Calculated properties

r2SCAN on r2SCAN+rVV10 geometries gives a free-standing (001) film of 8 cation layers cut from polar orthorhombic (Pca21) ZrO2 (polar axis c, with 2 × (O replaced by 2 F) on each face per 27 Å² cell, faces named by its polarization as cut) (remark: not checked against measurements; the film left that phase as it relaxed, and what it became depends on the search) a surface excess energy per unit area, averaged over the top and bottom surfaces and referenced to the crystal and free HF and H₂O at 0 K of -1.595 J/m^2, an excess energy over the bulk monoclinic (P21/c) polymorph and free HF and H₂O molecules at 0 K of -282.3 meV per cation and a vacuum-level shift on going from the negatively to the positively polarised face of 0.01 eV.

PBEsol on r2SCAN+rVV10 geometries gives an unsupported (110) nanosheet comprising 2 cationic layers of orthorhombic Pbcn-Hf₀.₅Zr₀.₅O₂ (indexed on a 5.0 × 5.7 × 5.2 Å cell, Hf and Zr in alternate planes, bare) (remark: not checked against measurements; the film left that phase as it relaxed, and what it became depends on the search) a slab energy in excess of the bulk crystal divided by the total area of both surfaces of 1.267 J/m^2, a ΔE_tot w.r.t. the bulk P21/c phase of 923.4 meV per cation and a size of the vacuum-level shift from one face to the other of 0.00 eV.

r2SCAN+rVV10 gives an unsupported 5-cation-layer (111) slab cleaved from ferroelectric o-HfO₂ (Pca21) (polar axis c, with 2 × (O replaced by 2 F) on each face per 45 Å² cell) (remark: not checked against measurements; includes the effect of the field from its faces' net charge; it may have no barrier to the lower form; only metastable) a surface excess energy per unit area, averaged over the top and bottom surfaces and referenced to the crystal and free HF and H₂O at 0 K of 0.196 J/m^2, an excess energy over the bulk monoclinic (P21/c) polymorph and free HF and H₂O molecules at 0 K of 99.8 meV per cation, a reaction energy ΔE_r of the pristine film with HF, releasing H₂O, per O replaced by 2 F (negative if favourable) of -2.196 eV and a ΔE above the lowest-energy configuration found for the same film of 7 meV per cation.